DFT results

PBEsol (partly with r2SCAN force constants) + T-matrix and Boltzmann transport run on ZnInGaO₄ (indium gallium zinc oxide) (R3m), Ag_{In}, ordered host lattice, charge-neutral defect with 2 unpaired electron spins, N_defect = 1 x 10^20 cm^-3 (remark: the same calculation in r2SCAN missed its lab check; leaves out scattering by the defect's spin or reorientation; the change in the bonds probably reaches beyond the atoms calculated; the real, disordered material conducts heat much less well) finished: lattice thermal conductivity at 300 K (perpendicular to c) = 24.4 W/(m K), lattice thermal conductivity at 300 K (along c) = 16.1 W/(m K)
PBEsol (partly with r2SCAN force constants) + T-matrix and Boltzmann transport run on 3C-silicon carbide (F4̄3m), Re_{Si}, q = +1, 2 unpaired spins, without phonon-carrier scattering (remark: the same calculation in r2SCAN missed its lab check on dopants that give free carriers; the defect's scattering is probably a little low; leaves out scattering by the defect's spin or reorientation; rough, as it's largely extrapolated to long waves) finished: lattice thermal conductivity at 300 K (1e21 defects/cm³) = 42.5 W/(m K)